Computed values

CaZrTeO6 (P312, no. 149), S incorporated on the O sublattice (SO), 1/18 substitution / SevenNet-l3i5 (machine-learned potential) / energy of substitution: 2.74 eV
RbVOI4 (C2/m, no. 12) / HSE06+D3(BJ) / magnetization M: 0.19 Bohr magnetons per atom
V4Pd5 (I4/mmm, no. 139), (001) facet, slab thickness = 5.5 Å / DFT-HSE06 / work function Φ: 4.32 eV
Mg3Cd4S4Se3 (P1, no. 1), neutral Se monovacancy (VSe) (next to 3 Cd and 1 Mg), 28 atoms per supercell, pure elements as reference / DFT-PBEsol / defect formation energy: 2.84 eV
zinc-blende ZnS, Si incorporated on the Zn sublattice (SiZn), 1/16 substitution / HSE12s (remark: doubtful) / theoretical width of the largest electronic gap close to EF: 1.855 eV [observed: undoped ZnS (sphalerite, F-43m): band gap 3.6 eV]
NaRuBi2O6 (R3), neutral Bi vacancy (site 1 of 2), 30-atom cell / DFT-PBEsol / near-Fermi-level density of states (DOS, window half-width ≈ 0.4 eV): 0.499 states/eV per atom
In4Al4As3Sb5 (Cm, no. 8), neutral Cu at an interstitial site (Cu_i), supercell size: 32 atoms / DFT-HSE06 / theoretical width of the largest electronic gap close to EF: 0.623 eV / theoretical gap between the highest occupied and lowest unoccupied levels: 0.000 eV
NaC (Immm, no. 71), (010) facet, slab thickness = 13.5 Å / r2SCAN+D3(BJ) / electron affinity: 2.05 eV